L11 CoPt, (11-20) facet, d_slab = 5.4 Å | PBE | net moment 1.16 μB/atom